compound; space group; case; functional; remark; surface energy σ [J/m2]
AgBi2Te4 (silver bismuth telluride); R-3m; (0001) face; LDA; -; 0.21
NiGeSe; Pca21; (010) surface, no spin; r2SCAN; -; 0.60
Sc-Ni compound ScNi; Pnma; (210) face, NSP calculation; r2SCAN; -; 1.46
CaCuN; P42/mmc; (001) surface; r2SCAN; -; 1.33
Sc2AlSi2; P4/mbm; (211) surface; r2SCAN; -; 1.38
CoTe3 (cobalt telluride); Im-3; (310) face; r²SCAN+rVV10; -; 0.37
Sc4Mo12N21 (scandium molybdenum nitride); Cm; (13-3) face; PBEsol; -; 2.48
(111) zinc-blende manganese mononitride surface; -; -; r2SCAN; -; 1.24
(210) half-Heusler titanium cobalt antimonide surface; F-43m; NSP calculation; r²SCAN+rVV10; -; 2.39
(102) famatinite InGa3As4 surface; -; -; r²SCAN+rVV10; -; 0.79
LaAl2Ge2; P-3m1; (01-12) surface; r2SCAN; -; 0.77
WB4; P63/mmc; (10-11) surface; r2SCAN; -; 3.05
TiWB3 (titanium tungsten boride); Cmcm; (111) face; r2SCAN; -; 2.84
CaMgS2 (calcium magnesium sulfide); R-3m; (10-14) face; r2SCAN; -; 0.48
(001) K3CaHP2O8 surface; C2/m; -; r2SCAN; -; 0.47
Zn4GaAl5S12 (zinc gallium aluminum sulfide); P1; (110) face; r2SCAN; -; 0.55
In3SbSe3; Pm; (111) surface; r²SCAN+rVV10; -; 0.34
Ca2Hf7O16; P-31c; (2-1-13) surface; r2SCAN; -; 1.17
LiLaPd6B (lithium lanthanum palladium boride); F-43m; (110) face; PBEsol; -; 1.53
Cs3LaF6 (cesium lanthanum fluoride); Ia-3; (111) face; r²SCAN+rVV10; -; 0.26
Cs2ZnSnS4 (cesium zinc tin sulfide); Fddd; (011) face; r²SCAN+rVV10; -; 0.20
Cu5S3 (copper sulfide); C2/m; (20-1) face; PBEsol; -; 0.25
Ti6C2N; P42/mnm; (110) surface; r2SCAN; -; 2.64
(211) AsS3 surface; I2_13; -; r²SCAN+rVV10; may be polar; 0.42
MgFe6Ge6; P6/mmm; (0001) surface; r2SCAN; -; 1.30
CaCu3O4 (calcium copper oxide); Pm-3n; (110) face; r²SCAN+U+rVV10; -; 1.65
(210) potassium permanganate surface; Pnma; NSP calculation; r²SCAN+U; -; 0.15
Ra2P2S6; P21/c; (10-1) surface; r²SCAN+rVV10; -; 0.35
LaP; P63/mmc; (11-22) surface; r2SCAN; -; 1.03
Ca2HfO4 (calcium hafnium oxide); Pmc2_1; (010) face; r2SCAN; perhaps lowered by a distortion; 1.08
perovskite YGaO3; Pnma; (100) surface; r2SCAN; -; 1.53
TaGa2Si (tantalum gallium silicide); Cmmm; (100) face; PBEsol; perhaps lowered by a distortion; 0.77